First-principles data

orthorhombic NbW (space group Cmm2, no. 35)
functional: GGA-PBEsol
electron-phonon coupling parameter: 0.314
electronic mean free path at T = 300 K: 12.28 nm

trigonal GaAlPBi (space group P3m1, no. 156), constrained to the GaAlPSb lattice
functional: LDA
electronic DOS in a window of about ±0.2 eV centered on the Fermi energy: 0.139 states/eV per atom

orthorhombic ordered In3SbSe0.5S1.5 (space group Amm2, no. 38)
functional: TM
theoretical bandgap energy: 0.0 eV

orthorhombic CaSbNO2 (space group Ima2, no. 46)
functional: GGA-PBEsol
remark: doubtful
average high-frequency dielectric constant: 6.591
static refractive index n(0) averaged over directions: 2.567